HSE06 ΔSCF on r2SCAN+rVV10 geometries run on amorphous SiO2 with 4.1 OH per nm², Si atom (in C4H11O2Si; bonded to 2 O and C, and to O of the surface) of the adsorbed product of the step O-Si(nPr)(OMe)2* + H2O → O-Si(nPr)(OH)(OMe)* + MeOH (earlier: Si(nPr)(OMe)3 binds at O-H and loses OMe as MeOH), coverage 0.69 per nm² (remark: its lab check passed, but had no case like this; one small patch, and a learned potential made the glass; the surface is metastable, as it has a lower form; the product may have lower forms) finished: core-level Si 2p3/2 binding energy (from the vacuum level of the adsorbate-free surface, calibrated to one measured line) = 107.53 eV, core-level Si 2p3/2 binding-energy shift (relative to the substrate's own line) = -1.38 eV
PBEsol ΔSCF on r2SCAN+rVV10 geometries run on Cl–Si(100)(2×1) with one Si–Cl bond per dimer atom, surface Si atom (bonded to 3 Si, and to C of the adsorbate; 1.9 Å below the adsorbate-free surface's top heavy atom) beside reacted GaMe3 (split into C2H6ClGa (with Cl from the slab, with no bond to the surface) and CH3 (on Si)), adsorption density 0.85 nm⁻² (remark: its lab check passed, but had no case like this; other products may be lower) finished: core-level Si 2p3/2 binding energy (from the vacuum level of the adsorbate-free surface, calibrated to one measured line) = 105.15 eV, core-level Si 2p3/2 binding-energy shift (relative to the substrate's own line) = 0.14 eV